Compound	Symmetry	System	Method	Result	expt.
cubic Co₂GeV	Fm3̄m	-	DFT (PBE)	density 8.350 g/cm^3; ⟨dNN⟩ 2.498 Å; lattice parameter a 5.770 Å; mean distance between the germanium site and the 8 closest atoms 2.498 Å	-
bcc Fe	Im-3m	+3% biaxial strain in the (001) plane	DFT (PBE)	density 7.947 g/cm^3; ⟨dNN⟩ 2.477 Å; shortest Fe–neighbor distance in the first coordination shell 2.477 Å; longest Fe bond length in the first coordination shell 2.477 Å; out-of-plane strain normal to (001) -2.803 %	unstrained Fe (α bcc, Im-3m): density = 7.9 g/cm³
orthorhombic CGe₃Hf₂Si₂	Amm2	-	DFT (PBEsol)	density 6.836 g/cm^3; ⟨dNN⟩ 2.201 Å; lattice parameter a 3.694 Å; b 6.656 Å; cell parameter along the c axis 12.71 Å; average distance from the Hf site to the atoms in its nearest-neighbour shell 2.473 Å	-
trigonal Cd₂MgSeTe₂	P3m1	-	DFT (PBE)	density 4.883 g/cm^3; ⟨dNN⟩ 2.728 Å; lattice parameter a 4.547 Å; cell parameter along the c axis 11.08 Å; mean distance between the magnesium site and the 4 closest atoms 2.745 Å	-